Calculated properties

r2SCAN+rVV10 run on Ru(0001) with O adatoms occupying 25% of the hcp hollow sites in a (2×2) array, bis(cyclopentadienyl)ruthenium adsorbed, 1.01 nm² periodic slab model finished: closest approach of the molecule's C to any surface Ru atom = 2.37 Å, largest C-H bond stretch on adsorption = 5 %, Q_Bader(adsorbate) = 0.10 e